{"compound": "tetragonal Zr4GeP", "space_group": "P4/mcc, no. 124", "method": "r2SCAN", "4d-projected electron count per Zr site in the occupied bands": 3.1, "mean energy of the filled zirconium 4d states measured from the Fermi level [eV]": -1.77, "4s-projected electron count per Ge site in the occupied bands": 1.3, "mean energy of the filled germanium 4s states measured from the Fermi level [eV]": -9.09, "4p-projected electron count per Ge site in the occupied bands": 3.0, "mean energy of the filled germanium 4p states measured from the Fermi level [eV]": -3.10}
{"compound": "rhombohedral SrCaIrSi", "space_group": "R3m, no. 160", "method": "r2SCAN+rVV10", "unscreened intraband plasma energy [eV]": 4.34, "lowest bare plasma energy over all polarisations [eV]": 2.31, "energy of the lowest plasmon mode [eV]": 8.40, "−ε′/ε″ (633 nm)": 0.15, "opaque-surface solar absorptance α_sol [%]": 44, "daylight transmittance of a 10 nm film [%]": 42}
{"compound": "triclinic Li2PbPaCl8", "space_group": "P-1, no. 2", "method": "r2SCAN+rVV10", "separation of the two highest valence bands in the VBM spin channel [eV]": 2.20, "depth of the opposite-spin valence-band top below the VBM [eV]": 2.20}
{"compound": "monoclinic NaAgCrCl6", "space_group": "C2, no. 5", "method": "r2SCAN+U", "enthalpy of formation [eV atom⁻¹]": -1.24}